- Ni(EtCp)2 adsorbed on Al/Ni-terminated NiAl(110) precovered with 2.4 (EtCp) per nm², in-plane cell area 1.64 nm²: rev-vdW-DF2 (remark: the search may have missed a lower arrangement of the layer) net Bader charge of the adsorbate 0.03 e, adsorption-induced work function change -0.21 eV, wavenumber of the stiffest harmonic adsorbate mode 3154 cm-1
- vitreous Zr2Al2O7, reaction Zr-O + H2 → Zr-H + H-O of one molecule with one Zr-O bond, one scissile bond of 2.12 Å picked for a low-energy TS, attacked Zr centre bearing 6 O, departing O bearing 2 Al and 1 Zr at 108° and 130° to the scissile bond: r2SCAN+rVV10 (remark: a learned potential made the glass) zero-point contribution to the precursor-state energy (referenced to the gas-phase molecule and pristine glass) 0.20 eV
- vacuum-separated HfO2 (011) slab containing 8 cation planes and constructed from the non-centrosymmetric orthorhombic structure (space group Pca2_1), polar c axis, 1×2 supercell, 1 OH⁻ adsorbed on the positive surface and as many H⁺ on the negative surface per 74 Å² cell: one-shot HSE06 on r2SCAN+rVV10 orbitals and geometries (remark: not checked against measurements; the bare film is only metastable; sensitive to the arrangement of H) IE shift vs. bare film (from bulk E_v, avg. of both faces) 0.48 eV
- amorphous In-Zn-O with In:Zn = 5:1, In atom (bonded to 5 O; 3.22 Å from the defect) at interstitial H (charge -1; as H on metal; nearest metals In at 1.9 Å, In at 2.0 Å, In at 2.8 Å, Zn at 3.0 Å and In at 3.2 Å): DFT (r2SCAN) (remark: not checked against measurements; a learned potential made the glass; usually not the lowest form at this charge; includes a lasting rearrangement of the glass; without the cell's charged background, about 0.2 eV higher per unit of positive charge; with the core hole its sign may differ) In 1s binding energy shift without final-state effects, relative to the In average in the defect-free film 0.20 eV, In 1s binding energy shift in the initial-state approximation, relative to the same atom without the defect -0.01 eV
- hexagonal 4H-SiC(11-20), initially bare, with I adsorbed at 3.7 per nm², surface area of 1.07 nm² per cell: HSE06//r2SCAN+rVV10 (remark: r2SCAN+rVV10 missed its lab check on level shifts) vacuum level shift relative to the unmodified surface, referenced to the electrostatic potential deep in the slab -0.17 eV
- the second intermediate in the aqueous oxidation of the Si-Si bond of Si(AsH2)(SiH3)(OH)-SiH3 (a cluster model of silicon with arsenic) by H2O2, 3 further explicit waters, etchant at 1 mol/L, multistep oxidation; at this point: adduct: ωB97M-V/SMD//B3LYP-D4 Wiberg index of the scissile Si–Si bond to the leaving group 0.93, IAO partial charge of the central Si 0.74 e, q_IAO(leaving Si) 0.33 e
- amorphous Ga-Zn-O with Ga:Zn = 5:1, O atom (bonded to 2 Ga and 1 Zn; 3.27 Å from the defect) at an O vacancy (charge +2; the missing O was bonded to 3 Ga; nearest metals Ga at 2.2 Å, Ga at 2.4 Å, Ga at 2.5 Å, Ga at 2.5 Å and Ga at 2.8 Å): DFT (r2SCAN) (remark: such values missed their lab check; a learned potential made the glass; includes a lasting rearrangement of the glass) C_Q (e²qQ/h) of ¹⁷O 5.84 MHz, electric-field-gradient (EFG) asymmetry η 0.24
- A-type La2O3, Ge-on-La substitution paired with interstitial O, charge 0, spin 1/2, about C1 symmetry, nucleus: Ge with 4 O at 1.76 to 1.78 Å, part of the defect, 3.1 Å from the atom with the most spin: hybrid DFT (HSE06) (remark: this charge is never the stable one) e²qQ/h of ⁷³Ge -11.5 MHz, EFG asymmetry (V_xx − V_yy)/V_zz 0.77, local spin population from Voronoi analysis -0.003 electrons, PAW-sphere s spin population of the atom -0.003 electrons, site-projected net spin of p character (PAW sphere) -0.005 electrons, atomic d spin population ρ_d (PAW sphere) 0.003 electrons
- ZnO, Rh-on-Zn substitution, charge-neutral, N↑ − N↓ = 3: HSE06 (partly with r2SCAN force constants) + T-matrix (remark: not checked against measurements; leaves out scattering by the defect's spin or reorientation) frequency of the lowest phonon-scattering resonance, sharp or broad, determined from scattering phase shifts 2.1 THz
- Ge (Fd-3m), interstitial Pd at the 30° Shockley partial, Burgers vector 1/6⟨112⟩, line along ⟨110⟩, glide plane (111), core structure: glide set, with its core atoms paired along the line, one defect per 16.1 Å of line: HSE06 on r2SCAN geometries (remark: not checked against measurements; an electronic state is unsure) most stable charge state at the dislocation core with the Fermi level at mid-gap 0.00 e, lowest-formation-energy charge state in the bulk crystal, E_F at midgap 0.00 e
- α-Al2O3 (#167), La-on-Al substitution paired with an O vacancy, charge +1, spin 1/2, about C1 symmetry, nucleus: La with 10 O at 2.15 to 3.00 Å, part of the defect, 2.99 Å from the atom with the most spin: DD-PBE0 on HSE06 geometries (remark: the isotropic part lacks core polarization) ¹³⁹La Fermi contact hyperfine coupling 556 MHz, ¹³⁹La dipolar hyperfine term A_dip (A∥ = A_iso + 2A_dip) 76.1 MHz
- GaAs (#216), Ni_i at the 90° Ga-core Shockley partial, Burgers vector 1/6⟨112⟩, line along ⟨110⟩, glide plane (111), core structure: glide set, with the double-period reconstruction, one defect per 16.0 Å of line: DFT (r2SCAN) (remark: this method missed its lab check in Si; includes the potential of a charged line, which depends on the cell) defect–dislocation interaction energy, attraction counted as positive, Fermi energy 0.21 eV above the valence band edge 1.47 eV, defect–dislocation interaction energy, attraction counted as positive, Fermi energy 0.82 eV above the valence band edge 0.63 eV
- encounter complex of GaF3 and CH3C(O)OH in the gas-phase protolysis yielding Ga(CH3C(O)O)F2 and HF, singlet spin state: r2SCAN-D4//ωB97X-D3(BJ) (remark: not checked against measurements) relative enthalpy at 298 K (vs. separated reactants) -164.2 kJ mol⁻¹
- Mn at the coincidence interface of Cu(111) with O-terminated α-quartz SiO2(0001), one solute atom per 0.66 nm², matched at 4:1 surface cells, rotated by 0°, SiO2 strained by 2.8% and 2.8%: DFT (r2SCAN) (remark: not checked against measurements; an idealized interface, with no sites tried inside the SiO2) solute binding energy at the most stable site relative to a substitutional site in bulk Cu, negative if bound -1.38 eV
- amorphous In-Ga-Zn-O (In:Ga:Zn = 3:2:1), In atom (bonded to 6 O; 2.79 Å from the defect) at interstitial H (charge +1; as a hydroxyl; nearest metals In at 2.3 Å, In at 2.5 Å, In at 2.6 Å, Zn at 2.7 Å and In at 2.8 Å): HSE06 on r2SCAN geometries (remark: such values missed their lab check, which had only other elements; a learned potential made the glass) ¹¹⁵In quadrupolar coupling constant C_Q 241 MHz
- amorphous In-Ga-Zn oxide (In:Ga:Zn = 1:4:1), O atom (bonded to 1 In and 2 Ga; to 2 In and 2 Ga without the defect; 2.52 Å from the defect) at an O vacancy (charge +2; the missing O was bonded to 3 Ga; nearest metals Ga at 2.3 Å, Ga at 2.3 Å, Ga at 2.9 Å, Zn at 3.0 Å and Ga at 3.0 Å): DFT (r2SCAN) (remark: such values missed their lab check; a learned potential made the glass; includes a lasting rearrangement of the glass) C_Q (e²qQ/h) of ¹⁷O 4.46 MHz, electric-field-gradient (EFG) asymmetry η 0.36
- amorphous In-Ga-O with In:Ga = 2:1, In atom (bonded to 6 O; 3.34 Å from the defect) at an O vacancy (charge 0; the missing O was bonded to 3 In; nearest metals In at 1.6 Å, In at 1.9 Å, In at 2.3 Å, In at 3.3 Å and In at 3.5 Å): HSE06 on r2SCAN geometries (remark: such values missed their lab check, which had only other elements; a learned potential made the glass) ¹¹⁵In quadrupolar coupling constant C_Q 232 MHz
- one Ne atom on free-standing graphene with a four-atom hole (one C and its three neighbours), TS geometry for crossing the membrane: rev-vdW-DF2 on r2SCAN+rVV10 geometries (remark: the spin state depends on the k-mesh) net spin magnetic moment μ_s 0.22 μB
- bare cubic TaN(100), distorted, surface N atom (bonded to 5 Ta, and to Zr of the adsorbate; 0.6 Å below the adsorbate-free surface's top heavy atom) beside intact adsorbed ZrCl4, coverage 0.65 per nm²: r2SCAN ΔSCF on r2SCAN+rVV10 geometries (remark: its lab check passed, but had no case like this; the thin slab distorts; the surface is metastable, as it has a lower form; the slab is probably too thin, so it may be 0.4 eV off) N 1s binding energy (referenced to the Fermi level, calibrated to one measured line) 398.07 eV, ΔE_B(N 1s) relative to the substrate line -0.35 eV, initial-state contribution to the N 1s core-level shift relative to the substrate peak -0.39 eV, final-state component of the N 1s CLS (referenced to the substrate line) 0.04 eV
- As on In's site near the interface of HfO2 on In-terminated InAs(001), 3.5 Å into the InAs from interface 2, the lower cation-terminated (001) face of InAs against HfO2, at a site bonded to 4 As: hybrid DFT (HSE06) (remark: one site in one model) net spin moment, q = +2 0.00 μB, length of the shortest bond formed by the As atom, with As, in the +2 charge state 2.501 Å, IAO-based partial atomic charge on As at total charge +2 0.11 e
- Pt2Al3 (#164), free-standing [10-10] nanowire (d = 1.03 nm), modeled as a periodic Al22Pt16 cell of 38 atoms: RPBE on rescaled r2SCAN geometries (remark: not checked against measurements) energy ΔE above the bulk crystal at T = 0 K with Pt metal as the reservoir for atoms in excess of stoichiometry 0.551 eV per atom, 0 K surface excess energy per nominal area with a metallic Pt reservoir for off-stoichiometric atoms 1.39 J/m^2
- monoclinic ZrO2, La-on-Zr substitution paired with a Si-on-Zr substitution, charge -1, C1 symmetry, local vibrational mode: the highest of 3, mainly a stretch of O-Si: DFT (r2SCAN) fraction of the mode's kinetic energy on one O atom 1.62 Å from the defect Si atom 0.71, kinetic energy distribution (KED) fraction for the Si atom in the defect 0.19, fraction of the mode's kinetic energy on one O atom 1.67 Å from the defect Si atom 0.04
- SiMe3Cl adsorbed on Si(100)-(2×1), with one Br on each dimer atom, undissociated, 0.85 molecules/nm²: r2SCAN+rVV10 (remark: not checked against measurements) adsorbate binding energy E_b (more negative = stronger binding) -0.35 eV
- AlN, Sc-on-Al substitution paired with a N vacancy, charge 0, spin 1/2, about Cs symmetry, nucleus: N with 4 Al at 1.88 to 1.90 Å, 4.23 Å from the atom with the most spin, mean of 2 alike: r2SCAN on HSE06 geometries e²Qq/h (¹⁴N) 0.27 MHz, local spin population from Voronoi analysis 0.010 electrons
- Al(N(CH3)2)2Cl adsorbed on Al/Cu-terminated θ-CuAl2(101): rev-vdW-DF2 change in zero-point energy upon adsorption 0.05 eV, net Bader charge of the adsorbate -0.39 e, ΔΦ_ads at an area of 1.41 nm² per adsorbate -0.40 eV, wavenumber of the stiffest harmonic adsorbate mode 3028 cm-1
- amorphous InGaZnO4 (cooled at 3 K/ps), In atom (bonded to 6 O; 3.44 Å from the defect) at an O vacancy with one H 2.3 Å away (charge -1; as H on metal; the missing O was bonded to 2 In and 1 Ga; the metals nearest to the vacant site are Ga at 1.4 Å, In at 1.8 Å, In at 2.2 Å, Ga at 3.3 Å and Zn at 3.5 Å): DFT (r2SCAN) (remark: such values missed their lab check, which had only other elements; a learned potential made the glass; metals trap two of the electrons, and in HSE06 such forms are almost never as stable as charge +1) ¹¹⁵In quadrupolar coupling constant C_Q 133 MHz, electric-field-gradient (EFG) asymmetry η 0.61
- bare W(100), one impact of a neutral 8 eV He atom, incident along the normal, on a line that passes 1.87 Å from W at the top and 0.60 Å from W 1.5 Å below the top, slab at 0 K, depths below the host's highest atom, negative above it: r2SCAN molecular dynamics (remark: one trajectory, not a mean) kinetic energy (KE) of the substrate atoms at a simulation time of 98.8 fs 0.22 eV
- decomposition of surface-bound Ir(CH3C(O)CHC(CH2)O) to adsorbed Ir and adsorbed CH3C(O)CHC(CH2)O on iridium (100): harmonic transition-state theory on rev-vdW-DF2 (remark: this method missed its lab check on barriers; the barrier may be too low, as DFT didn't follow the whole path) decadic logarithm of the forward rate coefficient in s⁻¹ at 200 °C 5.3, decadic logarithm of the forward rate coefficient in s⁻¹ at 300 °C 6.6, decadic logarithm of the forward rate coefficient in s⁻¹ at 400 °C 7.5, log10 of the backward rate constant in site⁻¹ s⁻¹ at 300 °C and unit coverages 7.8
- cubic Y2O3 (Ia-3), Si on Y's site, on the Y site with 6 O neighbours at a mean 2.28 Å, net spin 0 μB at charge -1 and 1 μB at charge -2, in a metastable form at charge -1: DFT (r2SCAN) (remark: it has rearranged away from the named sites; the host also self-traps holes; such energies were too low in their lab check) E_em for hole capture at q = -2 (vertical, if radiative) 3.02 eV
- amorphous LaAlO3 with one added Sn atom, total cell charge +1, mean over cells of the lowest-energy site: DFT (r2SCAN) (remark: a learned potential made the glass) Bader effective charge of Sn, positive for electron loss 0.76 e, total spin moment M_tot 1 μB
- Ru2Al3 (#139), vacancy-mediated Y diffusion, Al sublattice, paired with V_Al, rich limits at the elemental references or the onset of spontaneous vacancy formation, other compounds not considered: optB86b-vdW on r2SCAN geometries (remark: the same calculation in r2SCAN missed its lab check; an upper bound; diffusion in real samples may be far faster) activation energy of diffusion with equilibrium vacancies, Ru-rich 3.14 eV, activation energy of diffusion with equilibrium vacancies, Al-rich 4.25 eV
- P-4m2 InAlP2 with 6.8×10²⁰ Mg atoms/cm³ occupying 6.25% of the In positions, ordered alloy, periodically repeated neutral dopants, lattice constants fixed at the undoped r2SCAN values, no SOC: LAK on r2SCAN geometries (remark: not checked against measurements) E_V − E_F (undoped host with the same number of holes in jellium) 0.199 eV